Calculated properties

ωB97M-V/SMD//B3LYP-D4 predicts that the aqueous cleavage of the Si-O bond of Si(OH)₃-OSi(CH₃)₃ (a cluster model of a silylated oxide or low-k film) by HF (3 further explicit waters, etchant at 1 mol/L, associative path) (remark: this method missed its lab check; the change with temperature is unreliable) has a Gibbs energy of activation at 80 °C taken as the largest increase from the reactants or any preceding minimum of 74.4 kJ mol⁻¹ and a log10 of the pseudo-first-order Eyring rate constant per bond in s⁻¹ at 80 °C and 1 mol/L etchant of 1.9. ωB97M-V/SMD//B3LYP-D4 predicts that the Si–O bond-breaking reaction between the F⁻ ion and Si(OH)₃-OH under aqueous conditions (1 further explicit water, etchant at 1 mol/L, associative path) (remark: this method missed its lab check; the change with temperature is unreliable; with so few waters the barrier may be far off) has a Gibbs energy of activation at 80 °C taken as the largest increase from the reactants or any preceding minimum of 57.8 kJ mol⁻¹ and a log10 of the pseudo-first-order Eyring rate constant per bond in s⁻¹ at 80 °C and 1 mol/L etchant of 4.3. ωB97M-V/SMD//B3LYP-D4 gives the reaction of the F⁻ anion with MoO₂(OH)–OMoO₂OH (model compound for MoO₃) that cleaves the Mo–O linkage in water (6 further explicit waters, etchant at 1 mol/L, a path on which the metal first binds the new group) (remark: this method missed its lab check; the change with temperature is unreliable; rough, as its top isn't a saddle; the metal has fewer neighbors than in many solids, so may react far more easily than its film; the metal may hold too few waters; ωB97M-V's barriers on metals are below measured ones; forms with a further bridge, which can be much lower, were left out) a Gibbs energy of activation at 80 °C taken as the largest increase from the reactants or any preceding minimum of 43.5 kJ mol⁻¹ and a log10 of the pseudo-first-order Eyring rate constant per bond in s⁻¹ at 80 °C and 1 mol/L etchant of 6.4. ωB97M-V/SMD//B3LYP-D4 predicts that the aqueous-phase germanium–silicon bond oxidation of GeH₂(OH)-SiH₃ (a model cluster for SiGe) with H₂O₂ as the oxidant and F⁻ present (3 further explicit waters, etchant at 1 mol/L, its parts already together, multistep oxidation) (remark: this method missed its lab check; the change with temperature is unreliable; ωB97M-V's barriers for Ge and SiGe are far above those from measured etch rates) has a Gibbs energy of activation at 80 °C taken as the largest increase from the reactants or any preceding minimum of 90.7 kJ mol⁻¹ and a lg(k/s⁻¹) per bond from Eyring theory at 80 °C and c(preassociated etchant) = 1 mol/L of -0.5.